We ran DFT-HSE06 on a neutral In-on-La antisite defect (In_La) (10-fold site) in La₃In₄Ge (No. 140) (cell size N_atoms = 32) and found that its electronic density of states near the Fermi level (within about 0.4 eV) is 0.489 states/eV per atom.